Formula & Space group & Case & Method & Remark & Result \\
\hline
Sn3Ge & P-4m2 & -0.8% biaxial strain in the (001) plane & PBE & - & DOS within ~0.2 eV of EF 0.092 states/eV per atom; strain energy Es 0.895 meV per atom; direction-averaged in-plane stress σip (positive for tension) -0.533 GPa \\
ordered W0.5Mo0.5Si2 & #67 & - & rVV10 & - & DOS within ~0.4 eV of EF 0.123 states/eV per atom \\
ordered LiMg0.5Cd0.5 & #225 & - & LDA & - & DOS within ~0.2 eV of EF 0.342 states/eV per atom; average band velocity magnitude at EF 9.825 10⁵ m/s \\
CoNi & #221 & - & LDA & doubtful: it includes the strain energy of another functional's geometry & heat of formation 0.18 eV atom⁻¹ \\